Compound  Case  Theory  Net spin on all the Hf atoms [electrons]  Net spin on all the O atoms [electrons]  Net spin on all the Tc atoms [electrons]
baddeleyite-type HfO2  Tc on Hf's site, charge -2, spin 1/2, about C1 symmetry  r²SCAN on HSE06 geometries  -0.02  0.13  0.89